Calculated properties

Crystal, Symmetry, Functional, Result
Na3PuTi2Te6, C2/m, r²SCAN+rVV10, Pu 6d PDOS per atom integrated over occupied states 2.2; Pu 5f PDOS per atom integrated over occupied states 5.4; centroid of the occupied Pu 5f PDOS (EF = 0) -0.87 eV; Ti 3d PDOS per atom integrated over occupied states 2.7; centroid of the occupied Ti 3d PDOS (EF = 0) -1.88 eV; Te 5s PDOS per atom integrated over occupied states 1.7
C14H18Cl2N2O2Ti, "Cc, No. 9", r²SCAN+rVV10, average volume per atom 10.3 Å³ per atom